an isolated pair of neutral C and Ga atoms (lowest electronic state found, relative to the separate atoms) was studied in scalar-relativistic MP2 (remark: not checked against measurements), where its interatomic potential energy U(r) at r = 1.5 Å equals 0.112 eV and its interatomic potential energy U(r) at r = 1.6 Å equals -1.385 eV. Mg_Al at the 180° (10-10) domain wall in wurtzite AlN (IDB* (zigzag), biaxial (0001) strain of -2%, defect charge state -1, areal density on the wall 1/(92 Å²)) was studied in HSE06 on r2SCAN+rVV10 geometries (remark: not checked against measurements; a deeper place may be missing; uncorrected for its images' field, which can attract the wall), where its defect-to-DW binding energy (positive means attraction) equals 0.049 eV.